Computed values

r2SCAN+rVV10 run on Na2HgIn2Cl6 in C2/m finished: closest In–Cl contact distance = 2.45 Å, closest Na–Cl contact distance = 2.74 Å, closest Hg–In contact distance = 3.52 Å
r2SCAN+rVV10 run on Rb3TlPu3Se8 in R-3m finished: closest Pu–Se contact distance = 2.87 Å, closest Tl–Se contact distance = 2.92 Å, closest Rb–Se contact distance = 3.41 Å
r2SCAN run on TaNb2Ge2 in P4/mbm finished: minimum Ge–Ge interatomic distance = 2.57 Å, closest Nb–Ge contact distance = 2.61 Å, closest Ta–Ge contact distance = 2.67 Å
r2SCAN run on HfCrZn4 in F-43m finished: minimum Zn–Zn interatomic distance = 2.50 Å, closest Cr–Zn contact distance = 2.94 Å, closest Hf–Zn contact distance = 2.94 Å
r2SCAN run on GaHfTe in P4/nmm finished: minimum Ga–Ga interatomic distance = 2.71 Å, closest Hf–Te contact distance = 2.91 Å
r2SCAN run on B2 LaCd finished: closest La–Cd contact distance = 3.40 Å
r2SCAN run on Zr3Ir2AuZn3 in P-62m finished: closest Au–Zn contact distance = 2.62 Å, closest Ir–Zn contact distance = 2.69 Å, closest Zr–Ir contact distance = 2.79 Å
r2SCAN run on ordered Mg0.75Zn0.25Ag3 in P4/mmm finished: minimum Ag–Ag interatomic distance = 2.85 Å, closest Ag–Zn contact distance = 2.85 Å, closest Mg–Ag contact distance = 2.90 Å
r2SCAN run on Ca2Mg3Ga4 in Cmce finished: closest Mg–Ga contact distance = 2.74 Å, closest Ca–Ga contact distance = 3.09 Å
r2SCAN run on La2IrGa12 in P4/nbm finished: minimum Ga–Ga interatomic distance = 2.46 Å, closest Ir–Ga contact distance = 2.54 Å, closest La–Ga contact distance = 3.19 Å
r2SCAN run on Ag3ZnAl4 in Pmn21 finished: minimum Al–Al interatomic distance = 2.68 Å, closest Ag–Al contact distance = 2.71 Å, closest Ag–Zn contact distance = 2.72 Å
r2SCAN+U run on calcium manganate (CaMnO3) in Imma finished: closest Mn–O contact distance = 1.89 Å, closest Ca–O contact distance = 2.30 Å
r2SCAN+rVV10 run on BaLaAgTe3 in Cmcm finished: closest Ag–Te contact distance = 2.81 Å, closest La–Te contact distance = 3.20 Å, closest Ba–Te contact distance = 3.46 Å
r2SCAN run on Nb3W5 in Im-3m finished: closest Nb–W contact distance = 2.78 Å, minimum W–W interatomic distance = 2.78 Å
r2SCAN run on Ca2Rh3IrSi4 in P-4m2 finished: closest Ir–Si contact distance = 2.40 Å, closest Rh–Si contact distance = 2.40 Å, closest Ca–Rh contact distance = 3.14 Å
r2SCAN run on RbLiCdO2 in C2/m finished: closest Li–O contact distance = 1.96 Å, closest Cd–O contact distance = 2.17 Å, closest Rb–O contact distance = 2.82 Å
r2SCAN run on ordered SrMg0.25Zn0.75 in Pmm2 finished: minimum Zn–Zn interatomic distance = 2.65 Å, closest Mg–Zn contact distance = 2.79 Å, closest Sr–Zn contact distance = 3.24 Å, closest Sr–Mg contact distance = 3.48 Å
r2SCAN run on CaLa3Ag4 in P4/mmm finished: closest Ca–Ag contact distance = 3.27 Å, closest La–Ag contact distance = 3.27 Å
r2SCAN+U run on NaTi3F10 in Fdd2 finished: closest Ti–F contact distance = 1.84 Å, closest Na–F contact distance = 2.14 Å
r2SCAN run on Ta3CAs in Cmcm finished: closest Ta–C contact distance = 2.11 Å, closest Ta–As contact distance = 2.62 Å
r2SCAN run on Li3PuS4 in P2/c finished: closest Pu–S contact distance = 2.53 Å, closest Li–S contact distance = 2.58 Å
r2SCAN run on HfZr2NiIr2Al3 in Amm2 finished: closest Ni–Al contact distance = 2.45 Å, closest Ir–Al contact distance = 2.72 Å, closest Hf–Ir contact distance = 2.75 Å, closest Zr–Ir contact distance = 2.77 Å
r2SCAN+rVV10 run on MgSbS2Cl in C2/m finished: closest Sb–S contact distance = 2.49 Å, closest Mg–Cl contact distance = 2.52 Å, closest Mg–S contact distance = 2.52 Å
r2SCAN run on FeNiRh6 in P4/mmm finished: closest Ni–Rh contact distance = 2.65 Å, minimum Rh–Rh interatomic distance = 2.65 Å, closest Fe–Rh contact distance = 2.66 Å
r2SCAN run on Cs4Pa3Si4O17 in C2/m finished: closest Si–O contact distance = 1.62 Å, closest Pa–O contact distance = 2.10 Å, closest Cs–O contact distance = 3.02 Å
r2SCAN+U run on Tl3Cu2NiF9 in P-3m1 finished: closest Cu–F contact distance = 2.03 Å, closest Ni–F contact distance = 2.04 Å, closest Tl–F contact distance = 2.88 Å
r2SCAN+rVV10 run on C4H16N2O10 in P-1 finished: closest H–O contact distance = 0.99 Å, closest H–N contact distance = 1.02 Å, closest C–H contact distance = 1.09 Å, closest C–O contact distance = 1.25 Å
r2SCAN+rVV10 run on Cs2Cd2Te2S in C2/m finished: closest Cd–S contact distance = 2.48 Å, closest Cd–Te contact distance = 2.87 Å, closest Cs–S contact distance = 3.41 Å
r2SCAN run on PdAu7 in Fm-3m finished: minimum Au–Au interatomic distance = 2.90 Å, closest Pd–Au contact distance = 2.90 Å
r2SCAN+rVV10 run on Cs4La3PaS8 in R-3m finished: closest Pa–S contact distance = 2.80 Å, closest La–S contact distance = 2.90 Å, closest Cs–S contact distance = 3.48 Å
r2SCAN run on SrMgIr in Pnma finished: closest Mg–Ir contact distance = 2.72 Å, closest Sr–Ir contact distance = 3.11 Å
r2SCAN run on BaAl2GeS6 in P1 finished: closest Ge–S contact distance = 2.21 Å, closest Al–S contact distance = 2.22 Å, closest Ba–S contact distance = 3.44 Å